r2SCAN+rVV10 gives a free-standing (001) slab of polar orthorhombic (Pca21) ZrO₂ with 6 cation layers (polar axis ∥ c, O→N substitution on the (+) face and H⁺ added on the (−) face, 1 each per cell (27 Å²)) (remark: not checked against measurements) a mean bond length of N bound to 4 cations (inside the film) of 2.12 Å and a mean Bader charge of N bound to 4 cations (inside the film) of -1.66 e.